Simulation summary

r2SCAN meta-GGA run on trigonal Ti₁₀Ta₅C₁₂ (P31m, #157) finished: magnetic moment = 0.00 μ_B/atom
r2SCAN+rVV10 run on rhombohedral Pb₄HfS₆ (R3̄c, #167) finished: shear modulus = 18 GPa, Young's modulus (Y) = 48 GPa
r2SCAN meta-GGA run on cubic Mn₇Co (Im3̄m, #229) finished: formation energy from the elements = -0.02 eV/atom
r2SCAN meta-GGA run on tetragonal Hf₂TiSiO₈ (I4̄, #82) finished: bulk modulus B = 241 GPa
r2SCAN meta-GGA run on TaNbMo2 (Fm-3m) finished: theoretical density = 11.61 g/cm^3, energy above the convex hull of competing phases = 3 meV atom⁻¹, cohesive energy Ec = 6.58 eV/atom, density of states at the Fermi level = 0.54 per eV per atom
r2SCAN+rVV10 run on tetragonal HgCd₂BeTe₄ (I4̄2m, #121) finished: V/N = 31.0 Å^3/atom
r2SCAN+rVV10 run on Zn2InOF5 (Cmmm) finished: V/N = 12.1 Å^3/atom
r2SCAN+rVV10 run on cubic LiMgSn (F4̄3m, #216) finished: V/N = 24.5 Å^3/atom